{"formula": "a Si dangling bond (backed by three Si) near the interface of Al2O3 on Si(001)", "case": "0.9 Å into the Si from interface 1, the upper (001) face of Si against Al2O3, total charge +1, reaction: Si-H → bare Si + H in a nearby bond", "xc": "hybrid DFT (HSE06)", "remark": "one path at one site in one model; the products have a lower arrangement; this method missed its lab check", "ΔE_FS vs. neutral passivated site and a hole at the Si valence band maximum [eV]": 1.36}
{"formula": "SiO2 on Si(001) (model 3)", "case": "Si dangling bond (backed by three Si, a centre of the Pb family) near the interface, 0.9 Å into the Si from interface 1, total charge +1, reaction: Si-F → bare Si + F in a nearby bond", "xc": "DFT (r2SCAN)", "remark": "one path at one site in one model; not checked against measurements", "ΔE_FS vs. neutral passivated site and a hole at the Si valence band maximum [eV]": 1.72}